Calculated properties

compound & space group & system & method & result \\
\hline
NaDyO2 & C2/c & - & DFT (r2SCAN) & κL along a at room temperature (BTE, r2SCAN) 4.93 W m⁻¹ K⁻¹; b-axis lattice thermal conductivity at room temperature from the Boltzmann transport equation with r2SCAN 4.64 W m⁻¹ K⁻¹; phonon thermal conductivity along the c axis at room temperature from r2SCAN Boltzmann transport calculations 5.88 W m⁻¹ K⁻¹; phonon mean free path at 50% cumulative lattice thermal conductivity at room temperature (BTE, r2SCAN) 40.5 nm; average lattice thermal conductivity κL at room temperature without isotope scattering (Boltzmann transport equation, r2SCAN) 4.90 W m⁻¹ K⁻¹; proportion of the scattering of heat-conducting phonons due to four-phonon processes at room temperature with the r²SCAN meta-GGA 15.1 % \\
Mn3Pd7 & C2/m & (30-1) surface & r2SCAN+rVV10 & surface formation energy 2.03 J/m2 \\